* reconstructed clean m-HfO$_{2}$(001) surface, subsequently with O exchanged for 2 Cl (2.8 per nm²), recoil ejection of Hf from the surface, kick along the outward normal to the Hf atom, which has 4 Hf-O and 2 Hf-Cl bonds to the surface and lies 3.39 Å below the highest atom, 1.06 nm² cell at 0 K, one trajectory after a recoil of 15.22 eV, the departing fragment being the kicked atoms with any ligands that hung on them, less any that have broken away: r²SCAN molecular dynamics (remark: may be off, as the trajectory didn't conserve energy well) inward force on the departing fragment at 14.43 fs 7.84 eV/Å, inward force on the departing fragment at 27.44 fs 7.87 eV/Å, inward force on the departing fragment at 45.32 fs 5.00 eV/Å, inward force on the departing fragment at 69.32 fs 3.48 eV/Å, inward force on the departing fragment at 96.31 fs 1.64 eV/Å, inward force on the departing fragment at 135.31 fs 1.62 eV/Å